Computed values

r2SCAN+rVV10 gives MoZn₂O₄F₂ (space group C2, No. 5) a maximum electromechanical coupling coefficient k_t² of 5.7 %, a maximum longitudinal piezoelectric coefficient d_33 of 8.3 pC/N, a maximum longitudinal piezoelectric stress coefficient of 1.35 C m⁻², a maximum piezoelectric voltage constant g_33 of 56.9 mV m/N, a hydrostatic piezoelectric strain constant of 4.2 pC/N and a largest shear piezoelectric strain constant of 17.9 pC/N.

r2SCAN+rVV10 predicts that RbGeBr3 (space group Pna21) has a maximum electromechanical coupling coefficient k_t² of 4.8 %, a maximum longitudinal piezoelectric coefficient d_33 of 12.9 pC/N, a maximum longitudinal piezoelectric stress coefficient of 0.36 C m⁻², a max. clamped-film piezoelectric constant e31,f of 0.08 C m⁻², a maximum piezoelectric voltage constant g_33 of 151.9 mV m/N and a highest thin-film figure of merit for energy harvesting (e31,f²/ε) of 0.1 GPa.

r2SCAN meta-GGA gives ZrLu₂O₅ (space group I4̄m2, No. 119) a maximum electromechanical coupling coefficient k_t² of 13.5 %, a maximum longitudinal piezoelectric stress coefficient of 3.68 C m⁻², a hydrostatic piezoelectric strain constant of 0.0 pC/N and a maximum thickness-shear mode (TSM) coupling k² of 75.4 %.

r2SCAN+rVV10 predicts that BaMgSe2 (space group Cmc21) has a maximum electromechanical coupling coefficient k_t² of 15.7 %, a maximum longitudinal piezoelectric coefficient d_33 of 76.7 pC/N, a maximum longitudinal piezoelectric stress coefficient of 0.83 C m⁻², a max. clamped-film piezoelectric constant e31,f of 1.34 C m⁻², a maximum piezoelectric voltage constant g_33 of 413.5 mV m/N and a highest thin-film figure of merit for energy harvesting (e31,f²/ε) of 16.9 GPa.

r2SCAN+rVV10 predicts that Cs6HgSe4 (space group P63mc) has a maximum electromechanical coupling coefficient k_t² of 7.9 %, a maximum longitudinal piezoelectric coefficient d_33 of 44.6 pC/N, a maximum longitudinal piezoelectric stress coefficient of 0.35 C m⁻², a max. clamped-film piezoelectric constant e31,f of 0.40 C m⁻², a maximum piezoelectric voltage constant g_33 of 468.6 mV m/N and a highest thin-film figure of merit for energy harvesting (e31,f²/ε) of 2.0 GPa.

r2SCAN meta-GGA predicts that CaHF (space group F4̄3m, No. 216) has a maximum electromechanical coupling coefficient k_t² of 0.3 %, a maximum longitudinal piezoelectric coefficient d_33 of 2.2 pC/N, a maximum longitudinal piezoelectric stress coefficient of 0.15 C m⁻², a max. clamped-film piezoelectric constant e31,f of 0.16 C m⁻², a maximum piezoelectric voltage constant g_33 of 29.7 mV m/N and a highest thin-film figure of merit for energy harvesting (e31,f²/ε) of 0.3 GPa.

r2SCAN meta-GGA gives K₂NbO₄H (space group Pc, No. 7) a maximum electromechanical coupling coefficient k_t² of 44.9 %, a maximum longitudinal piezoelectric coefficient d_33 of 50.2 pC/N, a maximum longitudinal piezoelectric stress coefficient of 3.05 C m⁻², a max. clamped-film piezoelectric constant e31,f of 2.15 C m⁻², a maximum piezoelectric voltage constant g_33 of 169.0 mV m/N and a highest thin-film figure of merit for energy harvesting (e31,f²/ε) of 17.8 GPa.

r2SCAN meta-GGA gives CoRaNaH₆ (space group F4̄3m, No. 216) a maximum electromechanical coupling coefficient k_t² of 18.8 %, a maximum longitudinal piezoelectric stress coefficient of 0.94 C m⁻², a max. clamped-film piezoelectric constant e31,f of 1.56 C m⁻², a highest thin-film figure of merit for energy harvesting (e31,f²/ε) of 18.7 GPa, a hydrostatic piezoelectric strain constant of 0.0 pC/N and a maximum thickness-shear mode (TSM) coupling k² of 61.5 %.

r2SCAN meta-GGA predicts that NbSm₃O₇ (space group Amm2, No. 38) has a maximum electromechanical coupling coefficient k_t² of 10.9 %, a maximum longitudinal piezoelectric coefficient d_33 of 18.1 pC/N, a maximum longitudinal piezoelectric stress coefficient of 1.98 C m⁻², a max. clamped-film piezoelectric constant e31,f of 1.68 C m⁻², a maximum piezoelectric voltage constant g_33 of 67.6 mV m/N and a highest thin-film figure of merit for energy harvesting (e31,f²/ε) of 11.0 GPa.

r2SCAN meta-GGA gives TiGeO₄ (space group I4₁md, No. 109) a maximum electromechanical coupling coefficient k_t² of 0.2 %, a maximum longitudinal piezoelectric coefficient d_33 of 4.0 pC/N, a maximum longitudinal piezoelectric stress coefficient of 1.08 C m⁻², a max. clamped-film piezoelectric constant e31,f of 1.63 C m⁻², a maximum piezoelectric voltage constant g_33 of 3.7 mV m/N and a highest thin-film figure of merit for energy harvesting (e31,f²/ε) of 2.1 GPa.

r2SCAN meta-GGA gives BaSmO(BO3) (space group P-6m2) a maximum electromechanical coupling coefficient k_t² of 4.7 %, a maximum longitudinal piezoelectric coefficient d_33 of 13.4 pC/N, a maximum longitudinal piezoelectric stress coefficient of 1.39 C m⁻², a max. clamped-film piezoelectric constant e31,f of 1.95 C m⁻², a maximum piezoelectric voltage constant g_33 of 50.3 mV m/N and a highest thin-film figure of merit for energy harvesting (e31,f²/ε) of 15.9 GPa.

r2SCAN meta-GGA predicts that VNbO₅ (space group P4, No. 75) has a maximum electromechanical coupling coefficient k_t² of 41.2 %, a maximum longitudinal piezoelectric coefficient d_33 of 22.9 pC/N, a maximum longitudinal piezoelectric stress coefficient of 2.21 C m⁻², a max. clamped-film piezoelectric constant e31,f of 0.56 C m⁻², a maximum piezoelectric voltage constant g_33 of 190.2 mV m/N and a hydrostatic piezoelectric strain constant of 15.5 pC/N.

r2SCAN meta-GGA gives Ca₂SbO₆H₃ (space group P6₃cm, No. 185) a maximum electromechanical coupling coefficient k_t² of 34.6 %, a maximum longitudinal piezoelectric coefficient d_33 of 15.4 pC/N, a maximum longitudinal piezoelectric stress coefficient of 2.09 C m⁻², a max. clamped-film piezoelectric constant e31,f of 0.24 C m⁻², a maximum piezoelectric voltage constant g_33 of 162.2 mV m/N and a highest thin-film figure of merit for energy harvesting (e31,f²/ε) of 0.6 GPa.

r2SCAN+rVV10 predicts that MgBa₂Cl₆ (space group P6̄2m, No. 189) has a maximum electromechanical coupling coefficient k_t² of 3.7 %, a maximum longitudinal piezoelectric coefficient d_33 of 17.0 pC/N, a maximum longitudinal piezoelectric stress coefficient of 0.63 C m⁻², a maximum piezoelectric voltage constant g_33 of 101.1 mV m/N, a hydrostatic piezoelectric strain constant of 0.0 pC/N and a largest shear piezoelectric strain constant of 34.0 pC/N.

r2SCAN meta-GGA gives defect chalcopyrite Al₂CdS₄ (space group I4̄, No. 82) a maximum electromechanical coupling coefficient k_t² of 1.6 %, a maximum longitudinal piezoelectric coefficient d_33 of 4.9 pC/N, a maximum longitudinal piezoelectric stress coefficient of 0.31 C m⁻², a maximum piezoelectric voltage constant g_33 of 71.0 mV m/N, a hydrostatic piezoelectric strain constant of 0.0 pC/N and a largest shear piezoelectric strain constant of 10.2 pC/N.

r2SCAN meta-GGA gives Mg₂CaTeO₆ (space group R3, No. 146) a maximum electromechanical coupling coefficient k_t² of 8.8 %, a maximum longitudinal piezoelectric coefficient d_33 of 8.0 pC/N, a maximum longitudinal piezoelectric stress coefficient of 1.34 C m⁻², a max. clamped-film piezoelectric constant e31,f of 0.47 C m⁻², a maximum piezoelectric voltage constant g_33 of 72.9 mV m/N and a highest thin-film figure of merit for energy harvesting (e31,f²/ε) of 2.6 GPa.

r2SCAN meta-GGA gives KI5O12 (space group C2) a maximum electromechanical coupling coefficient k_t² of 16.3 %, a maximum longitudinal piezoelectric coefficient d_33 of 34.7 pC/N, a maximum longitudinal piezoelectric stress coefficient of 0.93 C m⁻², a max. clamped-film piezoelectric constant e31,f of 1.03 C m⁻², a maximum piezoelectric voltage constant g_33 of 198.4 mV m/N and a highest thin-film figure of merit for energy harvesting (e31,f²/ε) of 4.6 GPa.

r2SCAN meta-GGA gives Ba3Ga3SbSi2O14 (space group P321) a maximum electromechanical coupling coefficient k_t² of 1.3 %, a maximum longitudinal piezoelectric coefficient d_33 of 5.0 pC/N, a maximum longitudinal piezoelectric stress coefficient of 0.43 C m⁻², a max. clamped-film piezoelectric constant e31,f of 0.63 C m⁻², a maximum piezoelectric voltage constant g_33 of 53.5 mV m/N and a highest thin-film figure of merit for energy harvesting (e31,f²/ε) of 4.4 GPa.

r2SCAN meta-GGA predicts that CsInO₄H₄ (space group C2, No. 5) has a maximum electromechanical coupling coefficient k_t² of 4.6 % and a maximum longitudinal piezoelectric stress coefficient of 0.38 C m⁻².

r2SCAN+rVV10 gives BaGeP2S6 (space group Pc) a maximum electromechanical coupling coefficient k_t² of 4.3 %, a maximum longitudinal piezoelectric stress coefficient of 0.44 C m⁻², a max. clamped-film piezoelectric constant e31,f of 0.13 C m⁻², a highest thin-film figure of merit for energy harvesting (e31,f²/ε) of 0.2 GPa, a hydrostatic piezoelectric strain constant of 8.6 pC/N and a maximum thickness-shear mode (TSM) coupling k² of 2.8 %.

r2SCAN meta-GGA gives Li3Ba2F7 (space group P-421m) a maximum electromechanical coupling coefficient k_t² of 0.3 %, a maximum longitudinal piezoelectric coefficient d_33 of 2.6 pC/N, a maximum longitudinal piezoelectric stress coefficient of 0.11 C m⁻², a max. clamped-film piezoelectric constant e31,f of 0.13 C m⁻², a maximum piezoelectric voltage constant g_33 of 43.6 mV m/N and a highest thin-film figure of merit for energy harvesting (e31,f²/ε) of 0.3 GPa.

r2SCAN meta-GGA predicts that CuYTe₂ (space group P3m1, No. 156) has a maximum electromechanical coupling coefficient k_t² of 0.7 %, a maximum longitudinal piezoelectric coefficient d_33 of 4.1 pC/N, a maximum longitudinal piezoelectric stress coefficient of 0.30 C m⁻², a max. clamped-film piezoelectric constant e31,f of 0.15 C m⁻², a maximum piezoelectric voltage constant g_33 of 29.3 mV m/N and a highest thin-film figure of merit for energy harvesting (e31,f²/ε) of 0.1 GPa.

r2SCAN meta-GGA predicts that ZnLi₂Cl₄ (space group I4̄2m, No. 121) has a maximum electromechanical coupling coefficient k_t² of 3.0 %, a maximum longitudinal piezoelectric coefficient d_33 of 9.2 pC/N, a maximum longitudinal piezoelectric stress coefficient of 0.19 C m⁻², a max. clamped-film piezoelectric constant e31,f of 0.20 C m⁻², a maximum piezoelectric voltage constant g_33 of 218.4 mV m/N and a highest thin-film figure of merit for energy harvesting (e31,f²/ε) of 0.9 GPa.

r2SCAN meta-GGA gives Ba₅O₆ (space group Cm, No. 8) a maximum electromechanical coupling coefficient k_t² of 17.9 %, a maximum longitudinal piezoelectric coefficient d_33 of 41.4 pC/N, a maximum longitudinal piezoelectric stress coefficient of 2.32 C m⁻², a max. clamped-film piezoelectric constant e31,f of 1.88 C m⁻², a maximum piezoelectric voltage constant g_33 of 106.9 mV m/N and a highest thin-film figure of merit for energy harvesting (e31,f²/ε) of 10.2 GPa.